Computed values

(101)-oriented In3Rb2 surface (I4/mmm, #139), top layer Rb, then In, from the bulk band edges / r2SCAN meta-GGA / electron affinity 1.88 eV
(110)-oriented CuB2S4O16 surface (P-1, #2), top layer O, then O, SO (out of SO2), O (out of SO2), O, B, S and 2 O, from the bulk band edges / HSE06 hybrid DFT / ionization potential 10.95 eV